## SrSnS₂F (space group P4/nmm), (100) slab, 7.8 Å film
SCAN+rVV10 results
remark: doubtful: it includes the strain energy of another functional's geometry
surface energy: 0.55 J/m²

## Ag₅Sn (space group Cmmm), (100) slab, 8.4 Å film
HSE06 results
remark: doubtful: it includes the strain energy of another functional's geometry
surface energy: 0.79 J/m²

## LaAgO (space group P4/nmm), (100) surface, 6.0 Å film
r²SCAN results
surface energy: 0.82 J/m²

## CoNiCu₂ (space group R-3m), (11-20) slab, 7.4 Å film
r²SCAN results
remark: doubtful: it includes the strain energy of another functional's geometry
surface energy: 2.19 J/m²

## Ir₂Al₈Ge (space group C2/m), (010) slab, 14.2 Å film
r²SCAN results
surface energy: 1.32 J/m²

## CoPtNi₃Al₃ (space group P4mm), (110) slab, 10.0 Å film
PET-OMat-S (machine-learned potential) results
surface energy: 1.76 J/m²

## Mg₄TiPt₅ (space group P4/mmm), (110) slab, 8.3 Å film
HSE06 results
remark: doubtful: it includes the strain energy of another functional's geometry
surface energy: 1.51 J/m²

## TaW (space group Fd-3m), (311) slab, 7.7 Å film
GAM results
remark: doubtful: it includes the strain energy of another functional's geometry
surface energy: 4.21 J/m²

## MgMn₂Rh₃ (space group P4/mmm), (101) slab, 11.4 Å film
r²SCAN results
surface energy: 2.02 J/m²

## Y3C2 (space group R-3m), (11-20) surface, 7.2 Å film
AM05 results
remark: doubtful: it includes the strain energy of another functional's geometry
surface energy: 1.48 J/m²

## In₃P₂As (space group Pmn2₁), (100) slab, 10.5 Å film
HSE06 results
surface energy: 0.62 J/m²

## MgHg3SeTe3 (space group R3m), (11-20) surface, 9.1 Å film
WC results
remark: doubtful: it includes the strain energy of another functional's geometry
surface energy: 0.25 J/m²

## MgSc₅Ir₄ (space group P4/mmm), (110) slab, 8.9 Å film
PET-MAD-S 1.6 (machine-learned potential) results
surface energy: 1.68 J/m²

## ZrTi₂SiO₈ (space group Cmmm), (010) slab, 9.7 Å film
HISS results
remark: doubtful: it includes the strain energy of another functional's geometry
surface energy: 0.87 J/m²

## KTiS₂ (space group R3m), (11-20) slab, 3.5 Å film
r²SCAN results
remark: doubtful: the cell's symmetry or starting geometry may have kept it from a lower structure
surface energy: 0.28 J/m²

## Hf₅RuRh₄ (space group P4/mmm), (110) slab, 7.0 Å film
PBEsol results
surface energy: 1.86 J/m²

## Pd₈Au (space group I4/mmm), (100) slab, 8.3 Å film
HSEsol results
remark: doubtful: it includes the strain energy of another functional's geometry
surface energy: 1.80 J/m²

## CdHgS₂ (space group I-42d), (110) slab, 6.2 Å film
r²SCAN results
surface energy: 0.38 J/m²

## Ag2Zn2TeO6 (space group C2/m), (010) surface, 9.2 Å film
MACE-MPA-0 (machine-learned potential) results
surface energy: 0.49 J/m²

## TaNbPd (space group P4/nmm), (100) surface, 8.2 Å film
r²SCAN+SOC results
surface energy: 2.65 J/m²

## Ca2IrPdZn (space group Imm2), (100) surface, 6.2 Å film
PBEsol results
surface energy: 1.28 J/m²

## BaGa2Ge2 (space group Cmcm), (110) surface, 12.2 Å film
HSE06 results
remark: doubtful: it includes the strain energy of another functional's geometry
surface energy: 0.80 J/m²

## Ba₂PtAl (space group R3m), (11-20) slab, 4.4 Å film
r²SCAN results
surface energy: 0.44 J/m²

## Co₅InAl₄ (space group P4/mmm), (110) slab, 6.0 Å film
r²SCAN results
surface energy: 2.19 J/m²

## K3OBr (space group P4/mbm), (100) surface, 10.9 Å film
HSE06 results
surface energy: 0.26 J/m²

## Ta₃Ni₄ (space group I4/mmm), (100) slab, 6.3 Å film
r²SCAN+rVV10 results
remark: doubtful: it includes the strain energy of another functional's geometry
surface energy: 3.43 J/m²

## BaMgF₄ (space group Cmc2₁), (010) slab, 7.3 Å film
HSE12 results
remark: doubtful: it includes the strain energy of another functional's geometry
surface energy: 0.31 J/m²

## IrSi (space group P21/c), (100) surface, 4.2 Å film
HSE06 results
remark: doubtful: it includes the strain energy of another functional's geometry
surface energy: 1.72 J/m²

## VAlO₃ (space group P2₁/m), (100) slab, 9.8 Å film
PBEsol+U results
remark: not the ground state; doubtful: it includes the strain energy of another functional's geometry
surface energy: 1.78 J/m²

## ScNbN₂ (space group P6₃/mmc), (11-20) slab, 7.6 Å film
r²SCAN+SOC results
remark: doubtful: it includes the strain energy of another functional's geometry
surface energy: 3.11 J/m²

## Ag₄Al₇ (space group C2/m), (001) slab, 13.1 Å film
r²SCAN results
surface energy: 1.08 J/m²

## BaCaIrGa (space group R3m), (11-20) slab, 4.3 Å film
PBEsol results
surface energy: 0.62 J/m²